When a chromium-for-silicon substitution (Cr_Si) in zinc-blende Si0.5Ge0.5 (space group F-43m, #216) (an ordered alloy, charge -1, spin 3/2, about C3v symmetry, nucleus: Si with 4 Ge at 2.37 to 2.40 Å, 4.07 Å from the atom with the most spin, mean of 3 alike) is calculated with HSE06 (remark: may be spin-contaminated; the isotropic part lacks core polarization), the isotropic ²⁹Si hyperfine coupling a is -12.3 MHz and the axial ²⁹Si hyperfine coupling b (A∥ = a + 2b) is -0.80 MHz.

We ran r2SCAN on HSE06 geometries on a scandium-for-hafnium substitution (Sc_Hf) in hafnon (hafnium silicate) (charge +1, spin 1, about C1 symmetry, nucleus: Si with 4 O at 1.60 to 1.67 Å, 3.28 Å from the atom with the most spin) (remark: a lower, rearranged state exists; the isotropic part lacks core polarization) and found that its isotropic ²⁹Si hyperfine coupling a is 13.3 MHz and its axial ²⁹Si hyperfine coupling b (A∥ = a + 2b) is -0.25 MHz.

We ran PBEsol on HSE06 geometries on the complex formed by interstitial potassium and a carbon-for-oxygen substitution (K_i–C_O) in α-quartz silica (space group P3_221, #154) (charge +1, spin 1, about C1 symmetry, nucleus: Si with 4 O at 1.61 to 1.62 Å, 4.32 Å from the atom with the most spin) (remark: the isotropic part lacks core polarization) and found that its isotropic ²⁹Si hyperfine coupling a is -4.83 MHz and its axial ²⁹Si hyperfine coupling b (A∥ = a + 2b) is -0.49 MHz.

When the complex formed by a beryllium-for-silicon substitution and a boron-for-silicon substitution (Be_Si–B_Si) in 4H-silicon carbide (4H polytype, charge 0, spin 1/2, on the hexagonal site of Si and the hexagonal site of Si, about C1 symmetry, nucleus: Si with 4 C at 1.86 to 1.93 Å, 1.86 Å from the atom with the most spin) is calculated with DD-PBE0 on HSE06 geometries (remark: the cell is far too small for this state; the isotropic part lacks core polarization), the isotropic ²⁹Si hyperfine coupling a is 8.61 MHz and the axial ²⁹Si hyperfine coupling b (A∥ = a + 2b) is -0.82 MHz.

When Re on Si's site in beta-Si3N4 (space group P63/m) (charge +1, spin 1, about Cs symmetry, nucleus: Si with 4 N at 1.71 to 1.76 Å, 2.93 Å from the atom with the most spin) is calculated with HSE06 (remark: the isotropic part lacks core polarization), the isotropic ²⁹Si hyperfine coupling a is -21.1 MHz and the axial ²⁹Si hyperfine coupling b (A∥ = a + 2b) is -1.35 MHz.

When the complex formed by a substitutional sulfur atom and a substitutional platinum atom (S_Si–Pt_Si) in silicon-I (charge +1, spin 1/2, about C1 symmetry, nucleus: Si with 4 Si at 2.35 to 2.37 Å, 5.97 Å from the atom with the most spin) is calculated with HSE06 (remark: the isotropic part lacks core polarization), the isotropic ²⁹Si hyperfine coupling a is -20.7 MHz and the axial ²⁹Si hyperfine coupling b (A∥ = a + 2b) is -3.13 MHz.

We ran PBEsol on HSE06 geometries on Al on Si's site next to P on Si's site in Si2N2O (space group Cmc21) (charge +1, spin 1/2, about C1 symmetry, nucleus: Si with 1 O at 1.62 Å and 3 N at 1.70 to 1.76 Å, 1.76 Å from the atom with the most spin) (remark: the isotropic part lacks core polarization) and found that its isotropic ²⁹Si hyperfine coupling a is 16.0 MHz and its axial ²⁹Si hyperfine coupling b (A∥ = a + 2b) is 0.13 MHz.